r²SCAN run on cubic LiCuTe (space group F-43m) finished: shear modulus = 25.1 GPa, Young's modulus = 64.3 GPa
r²SCAN run on rhombohedral barium silicofluoride (BaSiF6) (space group R-3m) finished: shear modulus = 29 GPa, Young's modulus = 75 GPa
r²SCAN+U run on monoclinic CuZnP4O12 (space group C2/c) finished: shear modulus = 34 GPa, Young's modulus = 88 GPa
r²SCAN+U run on orthorhombic Zn2VO4 (space group Imma) finished: shear modulus = 63 GPa, Young's modulus = 168 GPa